Calculated properties

Within harmonic transition-state theory on optB88-vdW//rev-vdW-DF2, the Al(CH₃)₂Cl* + CuI* → Al(CH₃)₂ClI* + Cu* step on the (101) facet of θ-phase CuAl₂ with Al/Cu termination (remark: the same calculation in rev-vdW-DF2 missed its lab check on barriers; only an estimate, as no saddle converged; further bonds break past the saddle) is found to have a log10 of the forward rate coefficient in s⁻¹ per surface site at 200 °C, for unit coverages of the reactants of 7.1, a log10 of the forward rate coefficient in s⁻¹ per surface site at 300 °C, for unit coverages of the reactants of 7.9, a log10 of the forward rate coefficient in s⁻¹ per surface site at 400 °C, for unit coverages of the reactants of 8.5 and a log10 of the site-normalized backward rate constant in s⁻¹ at unit coverages, 300 °C of 11.3.

The band of the Hf-O stretch of OH bonded to Hf (mixed with the motion of the slab's own bonds; Hf-O stretch of O bonded to Hf and Si; 2 modes per cell) at the reacting site after the step O-Hf(C5H5)2Cl* + H2O → O-Hf(C5H5)2(OH)* + HCl (earlier: HfCp2Cl2 binds at O-H and loses Cl as HCl) on α-cristobalite SiO₂(101) surface with 4.9 single silanol groups per nm² (1.6 nm² surface cell) was studied in PBEsol (remark: not checked against measurements; another conformer than in r2SCAN+rVV10; the product may have lower forms; less sure, as it couples to atoms that were held), where its integrated IR absorption intensity per cell, polarised along the surface normal equals 5.6 km/mol.

Within r2SCAN, an ordered alloy formed by replacing 1 out of every 8 In atoms with Cd in InP (F-43m, #216) (charge-neutral In₇CdP₈ cell with F-43m symmetry, sheared on the (111) plane in the [11-2] direction, remaining stresses relaxed to zero) is found to have a length of the most stretched Cd–P bond at 38.5% shear strain of 2.644 angstrom, a length of the most stretched Cd–P bond at 42% shear strain of 2.672 angstrom and a length of the most stretched Cd–P bond at 45.5% shear strain of 2.702 angstrom.

Pd on Ti's site in tetragonal SrTiO3 (I4/mcm) (charge 0, atom: O with 1 Ti at 1.94 Å, 1 Pd at 1.98 Å and 4 Sr at 2.65 to 2.86 Å, 2.0 Å from the defect) was studied in r2SCAN, where its QTAIM atomic charge of O in the ground state equals -1.17 e and its defect-induced change in the Bader charge on oxygen equals 0.14 e.

Within RPBE, Al diffusion along the coincidence interface of Cu(111) with Ta-terminated WC-type TaN(0001) (matched at 4:3 surface cells, rotated by 30°, TaN strained by -0.6% and -0.6%) (remark: the same calculation in r2SCAN missed its lab check; an idealized interface) is found to have an Arrhenius activation energy for diffusion along [-101], including any point-defect formation term of 1.01 eV, an Arrhenius activation energy for diffusion along [1-21], including any point-defect formation term of 1.01 eV, a minimum activation energy over directions, referenced to bulk diffusion of -0.63 eV and an activation enthalpy of s·δ·Dgb relative to volume diffusion, lowest-energy direction of -0.82 eV.

One extra Ga atom in cubic CoSi₂ (Fm-3m, #225) (having replaced one Co by kick-out, that Co pushed off its site) was studied in r2SCAN, where its q_Bader(Ga) equals -0.29 e, its μ(Ga) equals 0 Bohr magnetons, its trace of the relaxation volume tensor equals 13.2 Å³, its d_min(Ga-Co) equals 2.44 angstrom and its d_min(Ga-Si) equals 2.46 angstrom.

One N2 molecule in MgAl₂O₄ glass (lowest-energy site in one cell, centered 2.28 Å from the nearest atom of the pristine glass, shortest contact N–Mg 2.10 Å) was studied in r2SCAN on r2SCAN+rVV10 geometries (remark: not checked against measurements; a learned potential made the glass; bonds of the glass change), where its incorporation energy E_inc (free-gas reference, negative means bound) equals 0.98 eV.

Within rev-vdW-DF2, Al(C2H5)2(EtCp) adsorbed on Al-terminated NiAl(100) (remark: this method missed its lab check on binding energies; an adsorbate's ring lies on the surface, and has nearly left its metal; some starts fell apart, so it may be short-lived) is found to have a ΔG_ads (harmonic approximation, 200 °C, 10 Pa) of -1.36 eV, a ΔG_ads (harmonic approximation, 300 °C, 10 Pa) of -1.01 eV and a ΔG_ads (harmonic approximation, 400 °C, 10 Pa) of -0.68 eV.

Within RPBE on rescaled r2SCAN geometries, a free-standing 1.38 nm thick (010) film of PdSi (Pnma) (8 atomic layers) (remark: not checked against measurements) is found to have an E − E_bulk per atom at 0 K of 0.154 eV per atom and a (E − E_bulk)/A at 0 K (A the nominal surface area) of 1.13 J/m².

Ti(OiPr)4 adsorbed on bare Pt(111) (molecular adsorbate, areal density 0.60 nm⁻²) was studied in vdW-DF2 (remark: the same calculation in r2SCAN+rVV10 missed its lab check), where its electronic adsorption energy ΔE_ads, exothermic negative equals -1.12 eV.

The band of the bend of OH bonded to two Hf (the highest in wavenumber of 7 such; one mode per cell) at the reacting site before the step O-H* + O-Hf(OH)3* → (O)2Hf(OH)2* + H2O (earlier: HfCl4 binds at O-H and loses Cl as HCl, then H2O replaces the grafted group's Cl with OH, releasing HCl (three times)) on hydroxylated monoclinic HfO₂(-111) slab carrying 2.3 bridging and 2.3 terminal OH groups per square nanometer (1.3 nm² surface cell) was studied in PBEsol (remark: such values missed their lab check in r2SCAN+rVV10), where its harmonic vibrational frequency equals 1152 cm⁻¹.

Within r2SCAN+rVV10, a shorted capacitor of tetragonal (P42/nmc) ZrO2 (100) between O-ended RuO2(100) electrodes (8 cation planes thick, clamped to the polar phase's lattice, pseudocubic indices, fourfold axis in the plane along the polar phase's long axis, rutile RuO2 strained to fit the film, single domain, at the narrower of its two interfaces) (remark: not checked against measurements; an electrode reconstructed; an interface reacted; the film reconstructed here) is found to have an areal density of Zr(film)–Ru(electrode) contacts of 17.5 per nm², a min. contact length (film Zr to electrode Ru) of 2.74 angstrom and an average Zr(film)–Ru(electrode) bond length of 3.44 angstrom.

Within r2SCAN, tetragonal TaAl₃ (I4/mmm, #139) (D022 structure, uniaxial tension along [001] at a constant hydrostatic tension of 2 GPa, all other stress components relaxed, stress and strain measured from the hydrostatic state) is found to have a bond distance r_Ta–Al (bond with the largest elongation, ε_tensile = 12.5%) of 3.064 angstrom.

An ordered monolayer of the phosphonic acid C12H27O3P (R-PO(OH)2 → RPO3* + H2, R = dodecyl) on bare Rh(111) (4.02 molecules per nm², 1 per cell) was studied in rev-vdW-DF2, where its gauche defect count of the molecular tails equals 0 per cell, its average number of bonds to the surface equals 3 per molecule and its mean bond length between adsorbate O and surface Rh equals 2.04 angstrom.

A Zn atom (neighbours O at 1.97, 2.00 and 2.03 Å; H at 1.64 Å; nearest metal Zn at 2.97 Å; 1.64 Å from the defect) at interstitial H (charge -1; as H on metal; nearest metals Zn at 1.6 Å, Zn at 1.8 Å, Zn at 2.9 Å, In at 2.9 Å and In at 3.1 Å) in a-In-Zn-O (cation ratio In:Zn = 2:1) was studied in LAK on r2SCAN geometries (remark: such values missed their lab check; a learned potential made the glass; usually not the lowest form at this charge), where its ⁶⁷Zn quadrupole coupling C_Q (eQV_zz/h) equals -15.0 MHz and its asymmetry ηQ of the quadrupole coupling tensor equals 0.38.

Within binary-encounter-Bethe (BEB) theory on G0W0 levels//ωB97X-D3(BJ), gaseous Ni(CO)3(CNMe) (name: tricarbonyl(methyl isocyanide)nickel) (remark: not checked against measurements) is found to have a peak electron-impact TICS of 19.9 Å² and an electron energy at the ionization cross section maximum of 96 eV.

*CH₃CH₂I → *CH₂CH₂I + *H on C₂H₅*-precovered Ru(0001), 4.9 C₂H₅* nm⁻² (supercell area of 1.02 nm²) was studied in rev-vdW-DF2 (remark: the layer has a lower arrangement that the search missed; the barrier may be too high, as the path starts above the reactants' lowest state; the search may have missed a lower arrangement of the layer), where its length of the breaking C-H bond in the transition state equals 1.56 angstrom, its magnitude of the imaginary vibrational wavenumber at the saddle point, slab kept rigid equals 951 cm⁻¹, its net Bader charge on the adsorbate in the activated complex equals -0.16 e and its ZPE correction to Ea,fwd equals -0.16 eV.

An O atom (bonded to 2 In and 2 Zn; 3.36 Å from the defect) at interstitial H (charge -1; as a hydroxyl; nearest metals Zn at 2.5 Å, In at 2.8 Å, Zn at 2.9 Å, Zn at 3.1 Å and In at 3.1 Å) in a-In-Zn-O (cation ratio In:Zn = 1:2) was studied in LAK on r2SCAN geometries (remark: such values missed their lab check; a learned potential made the glass; it may ionize in a larger cell; metals trap two of the electrons, and in HSE06 such forms are almost never as stable as charge +1), where its C_Q (e²qQ/h) of ¹⁷O equals 4.28 MHz.

Vacancy-mediated K diffusion in cubic RuSi (Pm-3m, #221) (Ru-substitutional, in a pair with V_Ru, rich limits at Δμi = 0 or zero vacancy formation energy, whichever is reached first, without other compounds) was studied in optB86b-vdW on r2SCAN geometries (remark: the same calculation in r2SCAN missed its lab check; may not be converged with the cell's size; an upper bound; diffusion in real samples may be far faster), where its activation energy for diffusion including vacancy formation in the ruthenium-rich limit equals 4.07 eV and its activation energy for diffusion including vacancy formation in the silicon-rich limit equals 3.47 eV.

An O atom (bonded to 2 In and 2 Zn; 3.58 Å from the defect) at an O vacancy (charge +2; the missing O was bonded to 2 In and 2 Zn; nearest metals Zn at 2.2 Å, Zn at 2.2 Å, Ga at 2.7 Å, In at 2.8 Å and In at 2.9 Å) in amorphous multicomponent oxide with In, Ga and Zn cations in a mole ratio of 1:1:4 was studied in r2SCAN (remark: such values missed their lab check; a learned potential made the glass), where its C_Q (e²qQ/h) of ¹⁷O equals 1.78 MHz and its asymmetry ηQ of the quadrupole coupling tensor equals 0.32.

The band of the Hf-Cl stretch of Cl bonded to Hf (one mode per cell) at the reacting site after the step HfCl4 → HfCl3* + Cl* on bare W(110) surface (1.1 nm² surface cell) was studied in PBEsol (remark: the product may have lower forms), where its average bond length for the stretching mode equals 2.329 angstrom.

Within HSE06 on r2SCAN geometries, an O atom (bonded to 4 Zn; 2.66 Å from the defect) at interstitial H (charge -1; as H on metal; nearest metals Zn at 1.7 Å, Ga at 1.7 Å, Zn at 2.5 Å, Zn at 2.9 Å and Zn at 3.1 Å) in amorphous multicomponent oxide with In, Ga and Zn cations in a mole ratio of 1:3:6 (remark: such values missed their lab check; a learned potential made the glass; usually not the lowest form at this charge; the sign means little, as η is near 1) is found to have a C_Q (e²qQ/h) of ¹⁷O of 2.86 MHz.

an added Zn atom in a-Cu₅₀Ta₅₀ (starting positions at the largest voids, after relaxation, mean over sites) was studied in r2SCAN (remark: a learned potential made the glass), where its electrons lost by Zn at the lowest-barrier hop's transition state (Bader analysis) equals -0.20 e, its Bader volume of Zn at the saddle point of the lowest-barrier hop equals 13.6 Å³, its local magnetic moment of Zn at the transition state of the lowest-barrier jump equals 0 Bohr magnetons and its minimum Zn–neighbour separation at the saddle point of the most facile hop equals 2.28 angstrom.

Within HSE06, Si_C near the nitrided SiO₂/4H-SiC(11-20) heterointerface (4H-SiC side of interface 2, depth 6.8 Å, site with 4 Si neighbors) (remark: one site in one model; this method missed its lab check) is found to have a vertical transition level for charge +1 to 0 above the VBM of 4H-SiC of 0.69 eV, an E(q = 0, geometry of q = +1) − E(q = 0, relaxed geometry) of 0.39 eV, a vertical transition level for charge 0 to +1 above the VBM of 4H-SiC of -0.03 eV, an E(q = +1, geometry of q = 0) − E(q = +1, relaxed geometry) of 0.33 eV and a ΔQ = (Σ mi ΔR_i²)^½ between charge states +1 and 0 of 1.1 amu^½ Å.

Within LDA, monoclinic P21/c HfO₂ with 12.5% cation-site Gd doping and 3.12% of O sites vacant for charge compensation (Hf₂₈Gd₄O₆₂ SQS supercell, one configuration, matched to the polar phase's (001) plane at +2% biaxial strain, own lowest-energy orientation) (remark: not checked against measurements) is found to have a ΔE vs. polar Pca21 film of -49.2 meV per formula unit.

a Ga vacancy near the interface of SiO₂ on the polar faces of GaN (1.2 Å deep in GaN from interface 2, the N-polar (000-1) face of GaN in contact with SiO₂, 4-fold N coordinated) was studied in r2SCAN (remark: one site in one model; a metastable level in HSE06; the defect moves or rebonds away from this site; not converged with the cell's size; an unsure charge correction; the same calculation in HSE06 missed its lab check), where its -2/-3 CTL relative to the GaN VBM equals 1.59 eV.

B on Ga's site next to Li on Ga's site in wurtzite GaN (P63mc) (net spin 0 μB at charge 0 and 1 μB at charge -1) was studied in HSE06 (remark: the same atoms are lower as another defect; a lower electronic state was found; such values missed their lab check), where its relaxation energy in charge state 0, from the equilibrium geometry of charge state -1 equals 1.23 eV.

gaseous PtH (name: platinum monohydride) was studied in binary-encounter-Bethe (BEB) theory on G0W0 levels//ωB97X-D3(BJ) (remark: not checked against measurements), where its electron-impact ionisation rate coefficient for Maxwellian electrons at kT = 2 eV equals 5.6e-16 m³/s, its electron-impact ionisation rate coefficient for Maxwellian electrons at kT = 3 eV equals 3.6e-15 m³/s, its electron-impact ionisation rate coefficient for Maxwellian electrons at kT = 5 eV equals 1.8e-14 m³/s and its electron-impact ionisation rate coefficient for Maxwellian electrons at kT = 10 eV equals 7.6e-14 m³/s.

Within HSE06 on r2SCAN geometries, an O atom (bonded to 1 In and 3 Zn; 3.21 Å from the defect) at an O vacancy holding one H (charge -1; as H on metal; the missing O was bonded to 1 In and 3 Zn; nearest metals Zn at 1.9 Å, Zn at 2.1 Å, Zn at 2.1 Å, In at 2.2 Å and Zn at 3.1 Å) in a-In-Zn-O (cation ratio In:Zn = 1:3) (remark: such values missed their lab check; a learned potential made the glass; it may ionize in a larger cell; metals trap two of the electrons, and in HSE06 such forms are almost never as stable as charge +1) is found to have a C_Q (e²qQ/h) of ¹⁷O of 3.10 MHz.

The B-Na pair (B_Mg–Na_Mg) in MgO (most stable configuration of each charge state) was studied in HSE06 (remark: the supercell may bias an open shell's anisotropy; not checked against measurements), where its ΔEf (q = +1, EF = E_VBM) at a hydrostatic volume change ΔV/V0 = -1.5% equals 138 meV, its ΔEf (q = +1, EF = E_VBM) at a hydrostatic volume change ΔV/V0 = +1.5% equals -144 meV, its ΔEf at -2% biaxial strain in the (001) plane, lowest-energy defect orientation, q = +1, EF = E_VBM equals 244 meV, its ΔEf at +2% biaxial strain in the (001) plane, lowest-energy defect orientation, q = +1, EF = E_VBM equals -313 meV, its E_form(ε = -1%) − E_form(ε = 0), uniaxial σ ∥ [110], q = +1, EF = EV, lowest-energy orientation equals 51 meV and its E_form(ε = +1%) − E_form(ε = 0), uniaxial σ ∥ [110], q = +1, EF = EV, lowest-energy orientation equals -52 meV.

F in an interstitial position (Fᵢ) in hexagonal Hf (P6₃/mmc, #194) (1 bar F₂ atmosphere, in the absence of compound formation) was studied in PBEsol on rescaled r2SCAN geometries (remark: not checked against measurements; beyond the dilute limit, so only a formal value), where its common logarithm of the equilibrium F-to-host atom ratio in solid solution at 100 °C equals 42.4, its common logarithm of the equilibrium F-to-host atom ratio in solid solution at 400 °C equals 21.7 and its common logarithm of the equilibrium F-to-host atom ratio in solid solution at 800 °C equals 12.2.

Within HSE06 on r2SCAN geometries, an O atom (bonded to 2 In and 2 Zn; 3.88 Å from the defect) at interstitial H (charge +1; as a hydroxyl; nearest metals In at 2.6 Å, Ga at 2.6 Å, In at 2.7 Å, In at 3.1 Å and In at 3.2 Å) in amorphous In-Ga-Zn oxide (In:Ga:Zn = 2:1:3) (remark: such values missed their lab check; a learned potential made the glass; includes a lasting rearrangement of the glass) is found to have a C_Q (e²qQ/h) of ¹⁷O of -3.14 MHz.